First-principles data

[r2SCAN+rVV10] Cs3SmHo2S6 (cesium samarium holmium sulfide) (C2/m): electrons per atom (filled shells, Cs 5p) = 6.0, band centre from the valence band top (filled shells, Cs 5p) = -7.98 eV, electrons per atom (filled shells, Sm 5d) = 1.8, electrons per atom (filled shells, Ho 5d) = 1.8, electrons per atom (filled shells, S 3p) = 4.9, band centre from the valence band top (filled shells, S 3p) = -1.37 eV
[r2SCAN+rVV10] C14H20BN (P21/m): electrons per atom (filled shells, N 2p) = 3.3, band centre from the valence band top (filled shells, N 2p) = -6.19 eV
[r²SCAN] intermetallic Ba2Ag3AuGa4 (P-4m2): electrons per atom (filled shells, Ga 4s) = 1.5, band centre from the Fermi level (filled shells, Ga 4s) = -5.99 eV, electrons per atom (filled shells, Ga 4p) = 2.5, band centre from the Fermi level (filled shells, Ga 4p) = -2.35 eV
[r2SCAN+U] MnP2O7 (P6_3/m): electrons per atom (filled shells, Mn 3d) = 4.7, band centre from the valence band top (filled shells, Mn 3d) = -4.04 eV, electrons per atom (filled shells, P 3p) = 1.1, band centre from the valence band top (filled shells, P 3p) = -5.35 eV, electrons per atom (filled shells, O 2p) = 5.0, band centre from the valence band top (filled shells, O 2p) = -2.87 eV
[r²SCAN] Hf2ZrNi2Pt2As4 (Pm): electrons per atom (filled shells, Pt 5d) = 8.8, band centre from the Fermi level (filled shells, Pt 5d) = -4.07 eV, electrons per atom (filled shells, As 4s) = 1.6, band centre from the Fermi level (filled shells, As 4s) = -12.37 eV, electrons per atom (filled shells, As 4p) = 3.7, band centre from the Fermi level (filled shells, As 4p) = -4.60 eV
[r2SCAN+U] Ba2Cu2NiF12 (barium copper nickel fluoride) (P-1): electrons per atom (filled shells, F 2p) = 5.7, band centre from the valence band top (filled shells, F 2p) = -3.00 eV
[r2SCAN+rVV10] C5H7N5O2S (P2_1/c): electrons per atom (filled shells, C 2p) = 2.9, band centre from the valence band top (filled shells, C 2p) = -4.61 eV, electrons per atom (filled shells, H 1s) = 0.7, band centre from the valence band top (filled shells, H 1s) = -5.17 eV, electrons per atom (filled shells, O 2p) = 4.7, band centre from the valence band top (filled shells, O 2p) = -4.38 eV
[r²SCAN] Li3TlRh2O6 (C2/m): electrons per atom (filled shells, Tl 6s) = 0.9, band centre from the valence band top (filled shells, Tl 6s) = -5.77 eV, electrons per atom (filled shells, Tl 6p) = 0.7, band centre from the valence band top (filled shells, Tl 6p) = -4.89 eV, electrons per atom (filled shells, Rh 4d) = 7.3, band centre from the valence band top (filled shells, Rh 4d) = -2.17 eV
[r²SCAN] LiGaSnF6 (lithium gallium tin fluoride) (P312): electrons per atom (filled shells, Sn 5p) = 0.6, band centre from the valence band top (filled shells, Sn 5p) = -4.70 eV, electrons per atom (filled shells, F 2p) = 5.6, band centre from the valence band top (filled shells, F 2p) = -4.03 eV
[r²SCAN] intermetallic La4Mg5 (I4/mmm): electrons per atom (filled shells, La 5d) = 2.7, band centre from the Fermi level (filled shells, La 5d) = -1.12 eV, electrons per atom (filled shells, La 4f) = 0.1, band centre from the Fermi level (filled shells, La 4f) = -0.65 eV
[r²SCAN] Ce3Pd20Ge6 (cerium palladium germanide) (Fm-3m): electrons per atom (filled shells, Ce 5d) = 2.0, band centre from the Fermi level (filled shells, Ce 5d) = -3.04 eV, electrons per atom (filled shells, Ce 4f) = 1.2, band centre from the Fermi level (filled shells, Ce 4f) = -0.52 eV, electrons per atom (filled shells, Pd 4d) = 9.3, band centre from the Fermi level (filled shells, Pd 4d) = -3.12 eV
[r2SCAN+rVV10] C12H15ClO3S (C2): electrons per atom (filled shells, S 3p) = 2.8, band centre from the valence band top (filled shells, S 3p) = -4.84 eV, electrons per atom (filled shells, Cl 3p) = 5.1, band centre from the valence band top (filled shells, Cl 3p) = -3.01 eV
[r2SCAN+rVV10] CsBiSnTe3 (cesium bismuth tin telluride) (P2_1/m): electrons per atom (filled shells, Cs 5p) = 6.0, band centre from the valence band top (filled shells, Cs 5p) = -9.06 eV, electrons per atom (filled shells, Bi 6s) = 2.0, band centre from the valence band top (filled shells, Bi 6s) = -10.70 eV, electrons per atom (filled shells, Bi 6p) = 2.5, electrons per atom (filled shells, Sn 5s) = 1.7
[r²SCAN] intermetallic SrNiPdBi2 (P2_1/m): electrons per atom (filled shells, Ni 3d) = 9.0, band centre from the Fermi level (filled shells, Ni 3d) = -1.62 eV, electrons per atom (filled shells, Pd 4d) = 9.5, band centre from the Fermi level (filled shells, Pd 4d) = -2.83 eV, electrons per atom (filled shells, Bi 6s) = 1.8, band centre from the Fermi level (filled shells, Bi 6s) = -11.25 eV
[r²SCAN] La2Ni3GaGe4 (P-4m2): electrons per atom (filled shells, Ga 4s) = 1.0, band centre from the Fermi level (filled shells, Ga 4s) = -7.50 eV, electrons per atom (filled shells, Ga 4p) = 2.1, band centre from the Fermi level (filled shells, Ga 4p) = -4.46 eV, electrons per atom (filled shells, Ge 4s) = 1.3, band centre from the Fermi level (filled shells, Ge 4s) = -8.92 eV
[r²SCAN] MgPt7Ge2Bi2 (I4/mmm): electrons per atom (filled shells, Pt 5d) = 9.1, band centre from the Fermi level (filled shells, Pt 5d) = -3.20 eV, electrons per atom (filled shells, Ge 4s) = 1.5, band centre from the Fermi level (filled shells, Ge 4s) = -8.66 eV, electrons per atom (filled shells, Ge 4p) = 2.6, band centre from the Fermi level (filled shells, Ge 4p) = -3.60 eV